Q: What does PET-OMat-S (machine-learned potential) give for rhombohedral Ta2Si4C5 in R-3m (remark: doubtful: it includes the strain energy of another functional's geometry)?
A: The energy of formation is 0.0 eV/atom.

Q: What does PBE+U give for triclinic Cs3NiF6 in P-1?
A: The lattice constant a is 6.610 Å, the lattice constant b is 6.613 Å and the lattice constant c is 6.764 Å.

Q: What does MACE-MPA-0 (machine-learned potential) give for cubic CaNbO3?
A: The energy of formation is -2.8 eV/atom.

Q: What does LDA give for 2H-copper gallium oxide?
A: The theoretical band gap is 0.9 eV.
When CuGaO2 (delafossite) is measured, the optical gap is 3.6 eV (direct absorption edge).